First-principles data

With PBEsol on r2SCAN geometries, we obtain for Be migration by the vacancy mechanism in ZrB2 [P6/mmm] (on Zr's site, paired with a vacancy of Zr, rich limits set by the pure elements or spontaneous vacancies, ignoring other compounds) (remark: the same calculation in r2SCAN missed its lab check; may not be converged with the cell's size; an upper bound; diffusion in real samples may be far faster) an activation energy of diffusion with equilibrium vacancies (Zr-rich) of 10.15 eV and an activation energy of diffusion with equilibrium vacancies (B-rich) of 6.90 eV. Calculations on the Ge–Ge bond-breaking reaction of NH4⁺/HF2⁻ with GeH2(OH)-GeH3, a cluster model for germanium, in water (3 additional explicit water molecules, 1 M preassociated etchant, direct pathway without adduct formation) with ωB97M-V/C-PCM//B3LYP-D4 (remark: this method missed its lab check) yield a Gibbs energy of the reactant complex relative to the separated reactants (25 °C) of 28.6 kJ/mol, a Gibbs energy of the first transition state relative to the separated reactants (Ge-F forms, Ge-Ge breaks and 2 H transfers, 25 °C) of 134.4 kJ/mol, a Gibbs energy of the intermediate relative to the separated reactants (with the bond broken and a new group on the center, 25 °C) of 124.5 kJ/mol, a Gibbs energy of the second transition state relative to the separated reactants (H transfer, 25 °C) of 127.2 kJ/mol and a Gibbs energy of the product complex relative to the separated reactants (25 °C) of -5.7 kJ/mol. Calculations on V_O near the HfO2/Ge(001) interface (depth 0.4 Å into a-HfO2 above interface 1, the upper Ge(001) face) with HSE (remark: one site in one model; one charge is only metastable; a nearby site is lower; a lower state of another sort isn't counted; includes a wider rearrangement of the stack; the carrier is trapped on other atoms nearby; a lower structure may be missing; a broken-symmetry spin state; this method missed its lab check) yield a transition level above valence band of Ge (+2/+1) of -0.10 eV. Calculations on an isolated [100] nanowire with a diameter of 0.83 nm, made of Ta2Si [I4/mcm, No. 140] (21 atoms/cell, cell formula Ta14Si7, 300 K, I ∥ wire axis) with PBEsol on rescaled r2SCAN geometries (remark: not checked against measurements; functionals differ widely on its moments) yield a ballistic conductance (Fermi level shifted by -0.2 eV) of 1.41 G₀, a ballistic conductance (Fermi level shifted by -0.1 eV) of 1.81 G₀, a ballistic conductance (Fermi level shifted by +0.1 eV) of 1.75 G₀ and a ballistic conductance (Fermi level shifted by +0.2 eV) of 1.83 G₀. With LAK on r2SCAN geometries, we obtain for a Zn atom (bonded to 4 O at 1.94 to 2.08 Å) in amorphous gallium-zinc oxide (1:5 Ga:Zn) (quenched structure 3, no defects) (remark: such values missed their lab check; a learned potential made the glass) a quadrupole coupling C_Q of ⁶⁷Zn of -19.8 MHz. With PBE0-D3(BJ)//ωB97X-D3(BJ), we obtain for the reactant complex of the gas-phase ligand exchange MoO2Cl2 + Ga(CH3)3 → MoO2(CH3)Cl + Ga(CH3)2Cl (singlet) (remark: not checked against measurements) an enthalpy at 298 K relative to the separated reactants of -25.4 kJ/mol. With rev-vdW-DF2//r2SCAN+rVV10, we obtain for the reaction Ge2H5* → GeH2* + GeH3* (decomposition of an adsorbed fragment; the group's GeH3 moves to a surface Si atom that is bonded to its site, and its Ge atom bonds to a surface Si atom that is bonded to its site) at neighbouring atoms of two dimers in one row (Si-Ge2H5 and Si-H) on otherwise adsorbate-free Si(001)-(2×1) (cell cross-section 2.36 nm² parallel to the surface) (remark: not checked against measurements; a state with two lone dangling bonds may have a lower, spin-polarized form; other bonds change too; the reference surface relaxed to a lower form) a reaction energy of 0.14 eV. With RPBE//r2SCAN+rVV10, we obtain for the removal of one surface atom as Nb(g) on initially bare Nb(110), after adsorbing 3.3 F per nm² (0.92 nm² cell) (remark: not checked against measurements; an upper bound) a removal energy (at the easiest site found, with any ligands taken from the surface) of 7.52 eV.